Relaxed structures from a DFT study of these cases:
- H2 adsorbed on TiN(111), with a full layer of O in the places of the next N, and H on one O in three, carrying the product of O-H* + CoCp(CO)2 → O-Co(CO)2* + CpH
- the reaction Co(CO)2* + H2 → CoH(CO)2* + H* (with that H on an atom that held the fragment) on TiN(111), with a full layer of O in the places of the next N, and H on one O in three, carrying the product of O-H* + CoCp(CO)2 → O-Co(CO)2* + CpH
- the reaction Co(CO)2* + H2 → Co(CO)(H2)* + CO on TiN(111), with a full layer of O in the places of the next N, and H on one O in three, carrying the product of O-H* + CoCp(CO)2 → O-Co(CO)2* + CpH

They can include metastable forms and reference structures, such as a clean host or a free molecule. Learned potentials proposed many of the starting structures, and made any amorphous part.

A slab (CCoH5N36O25Ti48), relaxed in r2SCAN+rVV10 with the first 48 atoms held:
116
Lattice="10.3475 0 0 -5.1737 8.9612 0 0 0 27.5" pbc="T T F"
O 1.725 0 6
O 6.898 0 6
O -0.862 1.494 6
O 4.311 1.494 6
O 1.725 2.987 6
O 6.898 2.987 6
O -0.862 4.481 6
O 4.311 4.481 6
O -3.449 5.974 6
O 1.725 5.974 6
O -0.862 7.468 6
O 4.312 7.468 6
Ti 3.449 0 6.95
Ti 8.623 0 6.95
Ti 0.862 1.494 6.95
Ti 6.036 1.494 6.95
Ti -1.725 2.987 6.95
Ti 3.449 2.987 6.95
Ti 0.862 4.481 6.95
Ti 6.036 4.481 6.95
Ti -1.725 5.974 6.95
Ti 3.449 5.974 6.95
Ti -4.311 7.468 6.95
Ti 0.862 7.468 6.95
N 0 0 8.169
N 5.174 0 8.169
N 2.587 1.494 8.169
N 7.761 1.494 8.169
N 0 2.987 8.169
N 5.174 2.987 8.169
N -2.587 4.481 8.169
N 2.587 4.481 8.169
N 0 5.974 8.169
N 5.174 5.974 8.169
N -2.587 7.468 8.169
N 2.587 7.468 8.169
Ti 1.725 0 9.389
Ti 6.898 0 9.389
Ti -0.862 1.494 9.389
Ti 4.311 1.494 9.389
Ti 1.725 2.987 9.389
Ti 6.898 2.987 9.389
Ti -0.862 4.481 9.389
Ti 4.311 4.481 9.389
Ti -3.449 5.974 9.389
Ti 1.725 5.974 9.389
Ti -0.862 7.468 9.389
Ti 4.312 7.468 9.389
N 0.86 1.501 10.612
N 6.036 1.493 10.616
N -1.724 2.989 10.618
N 3.456 2.982 10.608
N 0.859 4.48 10.61
N 6.034 4.472 10.61
N -1.727 5.977 10.616
N 3.449 5.978 10.607
N -4.309 7.468 10.612
N 0.863 7.467 10.609
N -1.725 8.953 10.617
N 3.446 8.96 10.607
Ti 0.003 0.01 11.82
Ti 2.589 1.49 11.832
Ti 7.768 1.486 11.837
Ti -0.002 2.998 11.842
Ti 2.592 4.472 11.822
Ti -0.003 5.973 11.84
Ti 5.187 5.962 11.819
Ti 2.583 7.475 11.84
Ti 0.003 8.954 11.844
Ti 5.177 2.982 11.854
Ti 7.748 4.487 11.851
Ti -2.606 7.464 11.854
N 1.706 5.981 13.04
N 4.309 7.478 13.032
N -0.863 1.495 13.073
N 4.318 1.502 13.07
N 1.706 2.98 13.062
N 6.877 2.995 13.079
N -0.863 4.465 13.073
N 4.32 4.463 13.055
N -3.443 5.984 13.073
N -0.854 7.465 13.084
N 1.733 8.947 13.073
N -3.436 8.955 13.06
Ti 3.362 2.983 14.246
Ti 0.899 4.543 14.248
Ti 3.421 5.922 14.167
Ti 5.971 7.477 14.212
Ti 8.623 0.028 14.296
Ti 3.502 0.063 14.253
Ti 0.887 1.406 14.252
Ti 6.073 1.42 14.253
Ti 8.534 2.994 14.256
Ti 6.053 4.561 14.26
Ti -1.678 5.91 14.26
Ti 0.867 7.461 14.313
O 2.584 4.47 15.245
O 2.583 1.487 15.258
O 7.768 1.49 15.269
O 7.744 4.489 15.272
O 0.008 5.966 15.273
O 5.075 6.052 15.342
O 2.706 7.419 15.337
O 0.005 8.95 15.274
O 5.172 8.959 15.264
O -0.002 2.985 15.379
O 5.164 2.992 15.386
O -2.597 7.469 15.384
H 0.012 2.997 16.341
H 5.161 2.979 16.35
H -2.612 7.489 16.347
Co 3.876 6.696 16.739
H 2.686 6.761 17.679
H 3.114 7.558 17.735
C 4.857 6.007 17.946
O 5.52 5.51 18.743
